Calculations on N on Ge's site next to Sb on Ge's site in diamond-cubic Ge (space group Fd-3m) (at the measured lattice, charge 0, C3v symmetry) with r2SCAN meta-GGA yield a mean bond length d_N–Ge from the defect N to its 3 nearest Ge atoms (64-atom host supercell, 1×1×1 k-mesh) of 1.951 Å and a net spin magnetic moment of 0 μ_B.